DFT results

| Compound | Symmetry | Case | Method | Calculated E_gap [eV] |
|---|---|---|---|---|
| RbCrSe2 | R-3m | - | OFR2 | 1.20 |
| Hf2RuPdP2 | P-4m2 | - | PBEsol+DMFT | 0.51 |
| Sn₃Pt₂Se₁₀ | P-3m1, no. 164 | on the lattice of Sn3Pt2S10 | BEEF-vdW | 0.00 |
| Pb₃ZnTe₄ | R-3m, no. 166 | - | HSE | 0.26 |
| YAlC | Cmcm, no. 63 | - | HISS | 0.00 |
| MgCdZn₄Se₆ | Cm, no. 8 | - | GGA-PBEsol | 1.30 |
| Ti₃MoAl₂ | P-3m1, no. 164 | - | LDA | 0.00 |
| Hg₃ZnS₂Te₂ | P3m1, no. 156 | +2.4% biaxial strain in the (0001) plane, other dimensions held | LDA | 0.00 |
| Ba₂UP₂O₁₀ | C2/m, no. 12 | +2.25% biaxial strain in the (100) plane | DD-PBE0 | 6.28 |
| Ag₂CdSiTe₄ | I-42m, no. 121 | - | HSE | 1.07 |
| Pd3Ni3GeSi5 | P4mm | -1.2% uniaxial strain along [110] | HSE | 0.00 |
| CsPdO₆Br | P312, no. 149 | on the lattice of CsPdO6I | GGA-PBEsol | 1.09 |